First-principles data

- SrNiO₂ in P2₁2₁2₁: r2SCAN shear modulus of elasticity 37 GPa, Young's modulus 95 GPa
- RbPb2BiSe4 in R-3m: r2SCAN+rVV10 shear modulus of elasticity 22 GPa, Young's modulus 56 GPa
- RbSc₇Ta₂B₁₆O₂ in P-6m2: r2SCAN+rVV10 shear modulus of elasticity 168 GPa, Young's modulus 393 GPa
- BaZrP₂ in R-3m: PBEsol shear modulus of elasticity 45 GPa, Young's modulus 112 GPa
- CsAg7Bi8F32 in I4/mmm: PBEsol shear modulus of elasticity 21 GPa, Young's modulus 58 GPa
- TlLuZnS3 in Cmcm: r2SCAN shear modulus of elasticity 16 GPa, Young's modulus 41 GPa
- NaAl₃Ge in P4/nmm: r2SCAN+rVV10 shear modulus of elasticity 32 GPa, Young's modulus 81 GPa
- Mo₃N₄ in P6₃/m: r2SCAN shear modulus of elasticity 115 GPa, Young's modulus 294 GPa